HSE06 gives a F$_{\mathrm{O}}$-Vac$_{\mathrm{O}}$ pair in α-quartz SiO$_{2}$ in P3$_{2}$21 (charge 0, spin 1/2, about C1 symmetry, nucleus: O with 2 Si at 1.61 to 1.62 Å, 3.41 Å from the atom with the most spin) a ¹⁷O hyperfine coupling (A$_{xx}$ + A$_{yy}$ + A$_{zz}$)/3 of -33.1 MHz, an anisotropic ¹⁷O hyperfine coupling constant b (A∥ = a + 2b) of -2.42 MHz, a nuclear quadrupole coupling constant of ¹⁷O of -5.40 MHz, an asymmetry parameter of the electric-field-gradient (EFG) tensor of 0.16, a N↑ − N↓ in the atom's Voronoi cell of 0.019 electrons and a PAW-sphere s spin population of the atom of 0.004 electrons.